Computed values

- triclinic Cu1 Eu1 Ge24 P5 Si32 Sn1 (P1, no. 1): r²SCAN compression modulus 79 GPa
- As7Cl3 (P-3): r2SCAN+rVV10 total magnetic moment per atom 0.00 μ_B/atom
- trigonal In1 Mn2 Ni3(10-14) (P-3m1, no. 164): r²SCAN surface energy per unit area 1.59 J/m2
- monoclinic Ba4 C9 Sr2 (C2/m, no. 12): r²SCAN shear modulus μ 24 GPa, Young's modulus 62 GPa
- Ta2SbSe2 (P21/m): r2SCAN+D3 formation energy from the elements -0.64 eV atom⁻¹
- AcO (F-43m): r2SCAN+rVV10 total magnetic moment per atom 0.00 μ_B/atom
- monoclinic Ni1 O6 Si2 Zn1 (C2/c, no. 15): r2SCAN+U largest local moment 1.70 μ_B, μ_0M 0.00 T, energy of the lowest non-ferromagnetic order relative to the ferromagnetic state -1 meV per magnetic atom
- monoclinic Hf7 Li8 N12 (C2/m, no. 12): r²SCAN formation energy from the elements -1.54 eV atom⁻¹